When Al2 Au2 La1 in I4/mmm is calculated with r2SCAN, the quadrupole coupling size (Au) is 54.7 MHz and the highest NQR line (Au) is 27.4 MHz.
We ran r2SCAN with HSE06 band edges on a Cl-on-O substitution (ClO) in Ba3 In2 O6 in I4/mmm (lattice site 4e (0, 0, 0.3), growth environment where the defect forms most readily) (remark: further charges may be stable) and found that its formation energy with Fermi level in mid gap is 0.50 eV.
When BaMgP in P4/nmm is calculated with r2SCAN+rVV10, the plasma frequency is 1.72 eV, the rms Fermi velocity is 3.38 ×10⁵ m/s, the resistivity times mean free path is 59.8 ×10⁻¹⁶ Ω m², the lowest plasma frequency is 1.71 eV, the highest plasma frequency is 1.72 eV and the resistivity times mean free path along best axis is 56.6 ×10⁻¹⁶ Ω m².
When As1 Cr1 Zr1 in P-62m is calculated with r2SCAN + spin-orbit coupling, the orbital moments (spins along c, Zr) is -0.010 μB, the orbital moments (spins along c, Cr) is -0.010 μB, the orbital moments (spins along a, Zr) is -0.011 μB and the orbital moments (spins along a, Cr) is -0.008 μB.
When In3 O8 Rb3 Rh1 in R-3m is calculated with r2SCAN shifted to the HSE06 gap, the calculated onset above band gap is 0.54 eV, the onset of direct absorption at 10 per μm is 2.94 eV, the direct absorption at 589 nm is 1.9 per μm and the efficiency of an ideal solar cell 0.5 μm thick by direct absorption is 11.3 %.
We ran r2SCAN on Hf1 Ir2 Si1 in Cmcm and found that its quadrupole coupling size (Hf) is 429 MHz, its highest NQR line (Hf) is 90.9 MHz and its field gradient Vzz (Si) is 0.83 ×10²¹ V/m².
When Cu2 Gd1 Ir1 O8 Sr2 in P4/mmm is calculated with r2SCAN, the sizes of spin moments (with spin-orbit coupling, Ir) is 0.13 μB.
When valence-band holes in Bi2 Ca2 Mg1 in Cmc2<sub>1</sub> is calculated with r2SCAN + spin-orbit coupling (remark: The undoped crystal's own electrons and holes change the coefficient by 10 μV/K or more up to 10¹⁸ per cm³ at 300 K, up to 10¹⁹ at 600 K and up to 10¹⁹ at 900 K, and the second set's often at heavier doping and lower temperature too. Those values, of which some even have their sign reversed, hang on the gap, and on giving electrons and holes the same relaxation time. r2SCAN usually makes a gap too narrow. HSE06 gives these bands a gap of 0.20 eV), the Seebeck coefficient at 900 K (doping 1e+18 per cm³) is -8 μV/K.
When Co3 Fe1 La2 Si4 in P-4m2 is calculated with r2SCAN + spin-orbit coupling, the orbital moments (spins along [1 −1 0], Fe) is 0.062 μB.
We ran r2SCAN on NbNiIr in P63/mmc and found that its field gradient Vzz (Ir) is -24.9 ×10²¹ V/m², its field gradient's asymmetry (Ir) is 0.00, its quadrupole coupling size (Ir) is 492 MHz and its highest NQR line (Ir) is 246 MHz.
When amorphous Fe<sub>60</sub>B<sub>34</sub>Nb<sub>6</sub> is calculated with r2SCAN (remark: a learned potential made the glass; the density missed its lab check), the Young's modulus is 202.522 GPa, the mean coordination by solid-angle shells is 11.690 and the mean bond length by solid-angle shells is 2.411 Å.
We ran r2SCAN on Ge2 Pt1 Rh1 Zn4 in P-6m2 and found that its field gradient Vzz (Pt) is 5.63 ×10²¹ V/m² and its field gradient's asymmetry (Pt) is 0.00.
When Ir3 Ni1 in Cmmm is calculated with r2SCAN, the spin wave stiffness is 543 meV Å² and the exchange stiffness is 8.6 pJ/m.
We ran r2SCAN on the interface between Au<sub>3</sub>In and InGaAs<sub>2</sub>(110) and found that its interface energy is 0.32 J/m².
We ran r2SCAN on Ge1 Ir3 Sr2 in R-3m and found that its field gradient Vzz (Ir) is -18.8 ×10²¹ V/m² and its field gradient's asymmetry (Ir) is 0.20.
When orthorhombic Cu<sub>2</sub>GeSe<sub>3</sub> is calculated with r2SCAN, the rms displacement at 298 K (Cu, a) is 0.125 Å, the rms displacement at 298 K (Cu, b) is 0.125 Å, the rms displacement at 298 K (Cu, c) is 0.130 Å, the rms displacement at 298 K (Ge, a) is 0.096 Å, the rms displacement at 298 K (Ge, b) is 0.093 Å and the rms displacement at 298 K (Ge, c) is 0.098 Å.
When MgIn6Ga2 in Immm is calculated with r2SCAN, the energy above hull is 85 meV/atom.
When Co2 Hf1 Ir2 Zn2 Zr1 in P-4m2 is calculated with r2SCAN, the field gradient Vzz (Ir) is 2.11 ×10²¹ V/m², the field gradient's asymmetry (Ir) is 0.78, the quadrupole coupling size (Ir) is 41.7 MHz and the highest NQR line (Ir) is 22.8 MHz.
When Ca2 Mn1 O3 in I4/mmm is calculated with r2SCAN + spin-orbit coupling, the orbital moments (spins along a, Mn) is 0.003 μB and the orbital moments (spins along [0 0.08 1], Mn) is 0.003 μB.
We ran r2SCAN + spin-orbit coupling on Ge1 N1 Ni2 Sr2 in Immm and found that its magnetic anisotropy constant is 0.19 MJ/m³ and its magnetic anisotropy energy is 0.067 meV per magnetic atom.
When Ga1 O4 Ta1 in Pnc2 is calculated with r2SCAN (remark: signs depend on the cell's orientation), the second-harmonic coefficient (d32) is -0.12 pm/V.
When R-3 Ba2BiSbO6(11-20) on Pa-3 PtAs2(110) is calculated with r2SCAN+rVV10 with HSE06 band edges (remark: this method missed its lab check), the conduction offset (film less substrate) is 0.97 eV.
When Bi2 Ca1 O6 Pd1 in R3 is calculated with r2SCAN, the rms displacement at 298 K (Ca, c) is 0.083 Å, the rms displacement at 298 K (Ca, perpendicular to c) is 0.084 Å, the rms displacement at 298 K (Bi, c) is 0.084 Å, the rms displacement at 298 K (Bi, perpendicular to c) is 0.091 Å, the rms displacement at 298 K (Pd, c) is 0.070 Å and the rms displacement at 298 K (Pd, perpendicular to c) is 0.067 Å.
When Co1 Ni2 Si1 in P4/mmm is calculated with r2SCAN + spin-orbit coupling, the orbital moments (spins along c, Ni) is 0.016 μB.